DFT results

C4H4Cl2 in P-1, at 6 GPa / rSCAN / mean electron effective mass: 0.76 m_e
Ba5BiAsO2 in Cm, on the lattice of Ba5BiSbO2 / DFT (r2SCAN) / mean electron effective mass: 0.98 m_e
SnZn4Te4Se in #8 / GLLB-SC / mean electron effective mass: 0.73 m_e
Nb2FeS6 in #8 / r2SCAN+rVV10 (remark: doubtful) / mean electron effective mass: 0.53 m_e